clean tungsten (110) surface, reaction Mo(NMe2)4 → Mo(NMe2)3* + NMe2* (Mo(NMe2)4 = tetrakis(dimethylamido)molybdenum) at a full inhibitor layer of aniline (bound by aniline → C6H6N* + ½ H2; 2.7 per nm²), less one molecule per cell,, 1.48 nm² cell; r2SCAN+rVV10 (remark: not checked against measurements; a higher saddle may lie on the way; its electronic state is in doubt); activation barrier relative to the adsorbed state 1.05 eV
amorphous HfO2 with 6.7 OH per 100 Å² of surface, reaction O-H* + Hf(NMe2)4 → O-Hf(NMe2)3* + HNMe2 (Hf(NMe2)4 = tetrakis(dimethylamido)hafnium) at a full inhibitor layer of pyrrole (bound by pyrrole + OH* → C4H4N* + H2O; 3.3 per nm²), less one molecule per cell,, 1.19 nm² cell; r2SCAN+rVV10 (remark: not checked against measurements; one patch of a glass that a learned potential made; the top may be a constrained point on the way into the layer); energy of the transition state with respect to the separated reactants -0.99 eV; activation barrier relative to the adsorbed state 0.21 eV; shift of the transition-state energy by the inhibitor, inhibited less uninhibited surface, each at its best site 1.07 eV
TiN (100), bare, reaction [C3H7O]* + MoO2Cl2 → Cl* + [C3H7O]MoO2Cl at a full inhibitor layer of isopropanol (bound by iPrOH → C3H7O* + ½ H2; 5.0 per nm²), 1.78 nm² cell, gas at 10 Pa; transition-state theory on rev-vdW-DF2//r2SCAN+rVV10 (remark: not checked against measurements; from a constrained structure, not a true saddle; the products lie above the transition state; the top may be a constrained point on the way into the layer; with estimated vibrations); log10 of the reaction probability at 400 °C -11.0
dried non-crystalline SiO2 featuring exposed, strained Si sites and free OH groups at an areal density of 1.4 nm⁻², reaction [C4H9S]* + Ru(tmm)(CO)3 → [C4H9S]Ru(tmm)(CO)2* + CO (Ru(tmm)(CO)3 = tricarbonyl(trimethylenemethane)ruthenium) at a full inhibitor layer of butanethiol (bound by BuSH → C4H9S* + H*; 0.7 per nm²), 1.45 nm² cell; optB88-vdW//r2SCAN+rVV10 (remark: not checked against measurements; an unconfirmed saddle; one patch of a glass that a learned potential made; the slab has a lower form); energy of the transition state with respect to the separated reactants 0.90 eV
Cu(100), with half a layer of Cl in fourfold hollows (c(2×2)), tricarbonyl(trimethylenemethane)ruthenium adsorbed, 1.01 nm² cell, gas at 10 Pa; transition-state theory on optB88-vdW//r2SCAN+rVV10 (remark: not checked against measurements); log₁₀ of the equilibrium fractional surface coverage of the undissociated molecule at 250 °C, reactions excluded -8.3
(2×2) oxygen-covered Ru(0001) surface (¼ ML in threefold hcp sites), reaction HfCl4 → HfCl3* + Cl* at a full inhibitor layer of aniline (bound by aniline → C6H6N* + ½ H2; 4.0 per nm²), 1.76 nm² cell, gas at 10 Pa; transition-state theory on r2SCAN+rVV10 (remark: not checked against measurements; an inhibitor lifts off the surface, over an unknown barrier; from a constrained structure, not a true saddle; includes a rearrangement of the surface; other bonds change too; the inhibitors move aside, over an unknown barrier; the top may be a constrained point on the way into the layer; with estimated vibrations); log10(k_−1/s⁻¹) for the reverse step at 250 °C 2.0